formula & space group & functional & atomic volume [A^3/atom] \\
\hline
CdCoO2 & R-3m & PET-OMat-S (machine-learned potential) & 11.7 \\